Crystal; Symmetry; Case; Theory; Remark; Substitution energy [eV]
LaCN2F; Cmcm; As substituting for N, 1 in 20; GGA-PBEsol; doubtful: two programs disagree under PBEsol; 4.0
AlB2-type NbB2; P6/mmm; Mg substituting for Nb, 1 in 8; r2SCAN meta-GGA; doubtful: it includes the strain energy of another functional's geometry; 1.0
Ag3BiTe4 (silver bismuth telluride); C2/m; Sb atom occupying a Te lattice site (next to 4 Ag and 2 Bi), substitution level 1/12; HSE06 hybrid DFT; doubtful: it includes the strain energy of another functional's geometry; 0.6
1T-silicon ditelluride; -; Ag atom occupying a Si lattice site, substitution level 1/9; vdW-DF-C09; doubtful: it includes the strain energy of another functional's geometry; 0.5
Au-In-Sn compound AuInSn; P42/mmc; Al atom occupying a Sn lattice site, substitution level 1/8; GGA-PBEsol; doubtful; -0.1
ordered Zr0.75Ti0.25N; I4/mmm; C atom occupying a N lattice site (next to 1 Ti and 5 Zr), substitution level 1/16; BEEF-vdW; -; 1.3
red lead; P42/mbc; Ir atom occupying a Pb lattice site (6-fold site), substitution level 1/12; r2SCAN+rVV10; -; 0.6
Fe3Ni13; P-6m2; Co substituting for Ni (next to 12 Ni), 1 in 39; MACE-MPA-0 (machine-learned potential); -; 0.0
Cd3SbClI2; Pm; Se atom occupying an I lattice site (2-fold site), substitution level 1/8; GGA-PBEsol; doubtful; 1.2
magnesium cyanamide; I-42d; B atom occupying a C lattice site, substitution level 1/8; SevenNet-0 (machine-learned potential); -; 0.4
Y-Cu-Ga compound Y3Cu2Ga9; C2/m; Pb atom occupying a Ga lattice site (6-fold site), substitution level 1/18; HSE06 hybrid DFT; doubtful: it includes the strain energy of another functional's geometry; 1.1
CuMnZrS4 (copper manganese zirconium sulfide); Imma; Te atom occupying a S lattice site (next to 1 Cu, 1 Mn and 2 Zr), substitution level 1/16; DFT-LDA; doubtful: it includes the strain energy of another functional's geometry; 1.7
thallium(III) phosphate; Cmcm; In atom occupying a Tl lattice site, substitution level 1/6; r2SCAN meta-GGA; -; -2.9
SnGe2SiSe8; P2; Al atom occupying a Ge lattice site (site 2 of 2), substitution level 1/8; DFT-LDA; doubtful: it includes the strain energy of another functional's geometry; -0.7
Ba2NdCu2NbO8; P4/mmm; K atom occupying a Ba lattice site, substitution level 1/4; SOGGA; doubtful: it includes the strain energy of another functional's geometry; 3.1
In5Ga3Se4S4; P1; I atom occupying a Se lattice site (site 2 of 4), substitution level 1/8; optB86b-vdW; doubtful: it includes the strain energy of another functional's geometry; 0.9
wurtzite-stannite Ag2HgSnSe4; -; vanadium atom occupying a Sn lattice site, substitution level 1/4; WC; doubtful: it includes the strain energy of another functional's geometry; -0.2
V3Mo5; P4/mmm; W substituting for V (site 1 of 2), 1 in 12; HSE06 hybrid DFT; -; 0.3
MnNi3Zn2; P4/mmm; Al substituting for Zn, 1 in 8; r2SCAN meta-GGA; -; -0.9
Ti4BN2; Cmcm; As atom occupying a N lattice site, substitution level 1/12; TM; doubtful: it includes the strain energy of another functional's geometry; 5.0
ordered Ba0.5Sr1.5Zn; P4mm; K atom occupying a Sr lattice site (13-fold site), substitution level 1/12; GGA-PBEsol; -; 0.8
palladium pyrophosphate; C2/c; Cu atom occupying a Pd lattice site (site 2 of 2), substitution level 1/8; r2SCAN+rVV10; doubtful: it includes the strain energy of another functional's geometry; -1.0
CaF2-type nickel disilicide; -; Sc atom occupying a Ni lattice site, substitution level 1/8; HSE06 hybrid DFT; -; 2.6
CuHgSeBr; Pmma; Sb atom occupying a Hg lattice site (site 2 of 2), substitution level 1/8; optB88-vdW; doubtful: it includes the strain energy of another functional's geometry; 1.3